Q: What does HISS give for O-vacancy defect in an a-In-Zn-O film composition of In:Zn = 1:3 (atomic) (E_F = E_CBM, μ = ½E(O2)) (remark: a learned potential made the glass; not checked against measurements)?
A: The sample-to-sample σ of the lowest-site formation energy plus long-range migration barrier, q = +2 is 0.31 eV.